Computed values

Within RPBE//r2SCAN+rVV10, the removal of one surface atom as CF(g) on initially bare diamond(100), with symmetric dimers (2×1), after adsorbing 7.9 HF per nm² (cell area 1.01 nm²) (remark: not checked against measurements; an upper bound; r2SCAN+rVV10's magnetism here may be an artefact) is found to have a lowest removal energy found among the sites, with any ligands supplied by the surface of 8.24 eV.
C on N's site next to O on N's site in BN (space group F-43m) (charge +1, spin 1/2, about C1 symmetry, nucleus: N with 4 B at 1.56 to 1.59 Å, 2.51 Å from the atom with the most spin) was studied in r2SCAN on HSE06 geometries (remark: in a test radical the isotropic part was over 25% off the all-electron value), where its a_iso(¹⁴N) equals 6.22 MHz and its ¹⁴N anisotropic hyperfine constant b (A∥ = a + 2b) equals 3.16 MHz.
a dangling bond on an As atom bonded to one Al, one Ga and one In, near the interface of Al2O3 with As-terminated In0.5Ga0.5As(001) (1.1 Å into the In0.5Ga0.5As from interface 1, the upper As-terminated (001) face of In0.5Ga0.5As against Al2O3, total charge 0, reaction: As-H + H2O → As-OH + H2) was studied in r2SCAN+rVV10 + transition-state theory with a kT/h prefactor (remark: one path at one site in one model; an end point may not be fully relaxed; may include a change elsewhere in the stack; more than one step, with one saddle converged; not checked against measurements), where its log₁₀ of the forward reaction rate (s⁻¹) including zero-point energy at 125 °C equals -9.3 and its log₁₀ of the forward reaction rate (s⁻¹) including zero-point energy at 400 °C equals 0.0.
Within HSE06, Bi at the Zn position (Bi(Zn)) in sphalerite zinc selenide is found to have a FWHM at 300 K of the luminescence from hole capture by a centre of charge 0 of 0.41 eV.
ZnO (space group P6_3mc) doped with 5.9×10²⁰ cm⁻³ of As replacing 1.39% of the Zn atoms (dopants neutral and periodically arranged, cell fixed at undoped r2SCAN, Wyckoff site symmetry m, no SOC) was studied in LAK on r2SCAN geometries (remark: not checked against measurements; another form is close in energy, and other methods may prefer it; one dopant per cell can't show mixed charge states), where its ratio of free-electron concentration to dopant concentration equals 1.
Within HISS, N_O near the a-SiO2/a-InGaZnO4 interface (3.0 Å into the amorphous InGaZnO4 from interface 1, at a site bonded to 1 Ga + 1 In + 2 Zn, Fermi level at the VBM of amorphous InGaZnO4, against N2 molecules and O2 molecules) (remark: one site in one model; includes a wider rearrangement of the stack; an unsure charge correction; its depth differs with its charge; not checked against measurements) is found to have a ΔEf, charge state +3 of -2.71 eV.
Within LAK on r2SCAN geometries, a Zn atom (bonded to 4 O; 3.65 Å from the defect) at interstitial H (charge -1; as H on metal; nearest metals Zn at 1.7 Å, Ga at 1.7 Å, Ga at 2.8 Å, Ga at 3.0 Å and Ga at 3.4 Å) in amorphous gallium-zinc oxide (2:1 Ga:Zn) (remark: such values missed their lab check; a learned potential made the glass; usually not the lowest form at this charge) is found to have a ⁶⁷Zn quadrupole coupling C_Q (eQV_zz/h) of 22.5 MHz.
A Li–Ti defect pair (Li(Ga)–Ti(Ga)) in beta-gallium oxide (space group C2/m, No. 12) (charge +1, spin 1, on the Ga site with 4 O at a mean 1.84 Å and the Ga site with 6 O at a mean 2.00 Å, about C1 symmetry, nucleus: O with 3 Ga at 1.85 to 2.01 Å, 2.48 Å from the atom with the most spin) was studied in HSE06, where its smallest-magnitude principal value of the ¹⁷O hyperfine tensor equals -5.68 MHz, its intermediate-magnitude principal value of the ¹⁷O hyperfine tensor equals -5.80 MHz, its oxygen-17 hyperfine interaction tensor eigenvalue farthest from zero equals -42.5 MHz and its core correction A1c to the ¹⁷O Fermi-contact hyperfine coupling equals 10.3 MHz.
Within r2SCAN+rVV10//rev-vdW-DF2, the reaction TiCl4* → TiCl3* + Cl* on Al-terminated γ-TiAl(110) precovered with 8.8 Cl per nm² (A = 1.37 nm²) (remark: the same calculation in rev-vdW-DF2 missed its lab check on clean surfaces' barriers; the layer has a lower arrangement that the search missed; the surface itself rearranges; the energy of spin polarization is rev-vdW-DF2's; the layer rearranges into a higher form than its reference, and a lower one may exist; the search may have missed a lower arrangement of the layer; may include a further rebuilding of the surface; the layer is metastable; only an estimate, as no saddle converged; the slab's lower magnetic state isn't used) is found to have an ETS relative to the gas-phase reactant of 1.90 eV.
thermal atomic layer deposition of CoSi2 from Co2(CO)8, followed by SiHCl3 and then H2, on the mixed Co/Si-terminated CoSi2(110) surface (doses: 10 Pa for 2 s then 100 Pa for 10 s then 100 Pa for 10 s, with 5 s purges) was studied in a mean-field microkinetic model on RPBE//rev-vdW-DF2 (worse than guessing on published processes) (remark: this model missed its lab check; growth from the precursor alone may be false; the model has no sink for the precursor's carbon, so any that stays limits growth; no growth of CoSi2; that may be false, as this functional puts deposition too far uphill; not yet steady), where its net Co deposition per ALD cycle at 300 °C equals 0.047 atoms/nm² and its net Si deposition per ALD cycle at 300 °C equals 0.00 atoms/nm².
Co on Hf's site in HfSiO4 (space group I41/amd) (charge +1, spin 3, about C1 symmetry, nucleus: Co with 5 O at 1.93 to 2.13 Å, part of the defect and with the most spin) was studied in PBEsol on HSE06 geometries (remark: transition-metal guests' couplings missed their lab check; a lower, rearranged state exists; the ground state is unsure; the orbital term is left out, and may be large), where its ⁵⁹Co Fermi contact coupling constant equals -94.5 MHz and its anisotropic ⁵⁹Co hyperfine parameter b (A∥ = a + 2b) equals 10.4 MHz.
Be at the Hf position (Be(Hf)) in monoclinic hafnium oxide (space group P2_1/c, No. 14) (charge -1, spin 1/2, about C1 symmetry, nucleus: Hf with 7 O at 2.03 to 2.24 Å, 2.24 Å from the atom with the most spin) was studied in HSE06 (remark: this charge is never the stable one; the isotropic part lacks core polarization), where its ¹⁷⁷Hf isotropic hyperfine parameter a_iso equals -10.6 MHz and its dipolar ¹⁷⁷Hf hyperfine coupling constant T (A∥ = a_iso + 2T) equals -0.70 MHz.
Interstitial K in α-GeSe (space group Pnma) was studied in r2SCAN+rVV10 (remark: this charge state isn't settled), where its nearest-neighbour distance dNN of K (neighbour: Se), charge +1 equals 2.77 Å and its nearest-neighbour distance dNN of K (neighbour: Se), charge -1 equals 2.82 Å.
a single Au adatom on α-cristobalite SiO2(101) with 2.4 OSiMe3 and 2.4 OH per nm² (unreacted with the surface) was studied in rev-vdW-DF2 (remark: the same calculation in r2SCAN+rVV10 missed its lab check; may include a change of the surface itself; an atom lies within the surface), where its binding energy relative to the free atom (positive = bound) equals 0.46 eV.
Within RPBE on rescaled r2SCAN geometries, a free-standing 3.11 nm thick (110) film of CuAl2 (space group I4/mcm) (29 atomic layers, both faces Al-terminated and cut 1.35 Å above the next Al layer, with 4.9 O atoms/nm² adsorbed in an ordered layer on the top face, 300 K, current along [001]) (remark: not checked against measurements) is found to have a ballistic Landauer conductance per unit width at μ − EF = -0.2 eV of 27.6 G₀/nm, a ballistic Landauer conductance per unit width at μ − EF = -0.1 eV of 28.8 G₀/nm, a ballistic Landauer conductance per unit width at μ − EF = +0.1 eV of 26.6 G₀/nm and a ballistic Landauer conductance per unit width at μ − EF = +0.2 eV of 26.0 G₀/nm.
The reaction OMe* → O* + CH3* (ligand's decomposition on a metal; following MeOH → OMe* + H) on unpassivated Al(111) surface (surface supercell of 1.10 nm²) was studied in r2SCAN+rVV10 (remark: not checked against measurements), where its reaction energy ΔE equals -1.76 eV.